| Compound | Functional | Remark | Result |
|---|---|---|---|
| reaction [CH3][N]1[Si]2[N]([CH3])[C]12[CH3]* → cyclo[C(CH3)N(CH3)SiN(CH3)]* on Ru(10-11) | harmonic transition-state theory on RPBE//rev-vdW-DF2 | a bond is so stretched that an adsorbate may be little more than its pieces; the barrier may be far too high, as the path may not begin at the reactant's lowest pose; further bonds break past the saddle | base-10 logarithm of the forward reaction rate constant in s⁻¹ at 200 °C 9.3; base-10 logarithm of the forward reaction rate constant in s⁻¹ at 300 °C 10.1; base-10 logarithm of the forward reaction rate constant in s⁻¹ at 400 °C 10.6 |
| the reaction OH* → H* + O* on Si-terminated C49-TiSi2(021) (axes a < c < b) | harmonic transition-state theory on RPBE//rev-vdW-DF2 | - | base-10 logarithm of the forward reaction rate constant in s⁻¹ at 200 °C 4.1; base-10 logarithm of the forward reaction rate constant in s⁻¹ at 300 °C 5.7; base-10 logarithm of the forward reaction rate constant in s⁻¹ at 400 °C 6.8; log10 of the reverse rate constant in s⁻¹ at 300 °C, per site at unit coverages 2.6 |